Calculated properties

compound & symmetry & case & experimental value & functional & result \\
\hline
(101) copper monoxide surface & No. 131 & 5.0-Å-thick slab & CuO (tenorite, C2/c): work function 5.3 eV & DFT-PBEsol & vacuum work function 5.6 eV \\
(100) Pd$_{2}$Ni$_{3}$ surface & No. 12 & 3.7-Å-thick slab & - & DFT-PBEsol & magnetic moment per atom 0.6 μB per atom \\